With r²SCAN, we obtain for Ni1 Pb1 Zr1 (space group F4̄3m, no. 216) an electron DOS mass m_de of 1.7 m₀, a conduction band effective density of states N_c at 300 K of 5.7e+19 cm⁻³, an energy distance from the lowest conduction band to the next of 1.49 eV, a valence-band hole effective mass of 0.74 m₀, a valence-band density-of-states effective mass of 2.2 m₀ and an effective DOS N_v (T = 300 K) of 8.3e+19 cm⁻³.

Calculations on Pt1 S1 Sn1 (space group P2₁3, no. 198) with r²SCAN yield an electron DOS mass m_de of 4.3 m₀, a conduction band effective density of states N_c at 300 K of 2.2e+20 cm⁻³, an energy distance from the lowest conduction band to the next of 0.07 eV, a valence-band hole effective mass of 0.39 m₀, a valence-band density-of-states effective mass of 2.2 m₀ and an effective DOS N_v (T = 300 K) of 8.2e+19 cm⁻³.

With r²SCAN, we obtain for Ag2 O2 Pd1 (space group C2/m, no. 12) an electron DOS mass m_de of 1.8 m₀, a conduction band effective density of states N_c at 300 K of 6e+19 cm⁻³, an energy distance from the lowest conduction band to the next of 1.69 eV, a valence-band hole effective mass of 1.6 m₀, a valence-band density-of-states effective mass of 5.3 m₀ and an effective DOS N_v (T = 300 K) of 3e+20 cm⁻³.

Calculations on ordered CsI₀.₂₅Cl₀.₇₅ (space group Cmmm, no. 65) with r2SCAN+rVV10 yield an electron DOS mass m_de of 0.40 m₀, a conduction band effective density of states N_c at 300 K of 6.3e+18 cm⁻³, an energy distance from the lowest conduction band to the next of 0.24 eV, a valence-band hole effective mass of 3.6 m₀, a valence-band density-of-states effective mass of 5.6 m₀ and an effective DOS N_v (T = 300 K) of 3.3e+20 cm⁻³.

With r²SCAN, we obtain for Cs2 Cu1 O8 Se2 (space group P1̄, no. 2) an electron DOS mass m_de of 17 m₀, a conduction band effective density of states N_c at 300 K of 1.8e+21 cm⁻³, a CB1–CB2 separation within the CBM spin channel of 1.77 eV, a valence-band hole effective mass of 26 m₀, a valence-band density-of-states effective mass of 15 m₀ and an effective DOS N_v (T = 300 K) of 1.5e+21 cm⁻³.

With r²SCAN, we obtain for Ba1 Gd1 Li1 S3 (space group Cmcm, no. 63) an electron DOS mass m_de of 0.56 m₀, a conduction band effective density of states N_c at 300 K of 1.1e+19 cm⁻³, a CB1–CB2 separation within the CBM spin channel of 0.53 eV, a valence-band hole effective mass of 1.2 m₀, a valence-band density-of-states effective mass of 2.0 m₀ and an effective DOS N_v (T = 300 K) of 7e+19 cm⁻³.

With r2SCAN+U, we obtain for Ca2 Mo1 O6 Y1 (space group C2/m, no. 12) an electron DOS mass m_de of 2.5 m₀, a conduction band effective density of states N_c at 300 K of 1e+20 cm⁻³, a CB1–CB2 separation within the CBM spin channel of 0.13 eV, a valence-band hole effective mass of 7.6 m₀, a valence-band density-of-states effective mass of 11 m₀ and an effective DOS N_v (T = 300 K) of 9.6e+20 cm⁻³.

Calculations on Mo2 O8 Pu1 Rb1 (space group P3̄m1, no. 164) with r²SCAN yield an electron DOS mass m_de of 7.6 m₀, a conduction band effective density of states N_c at 300 K of 5.3e+20 cm⁻³, a CB1–CB2 separation within the CBM spin channel of 0.00 eV, a spin splitting between the conduction band edges of 0.40 eV, a valence-band density-of-states effective mass of 26 m₀ and an effective DOS N_v (T = 300 K) of 3.4e+21 cm⁻³.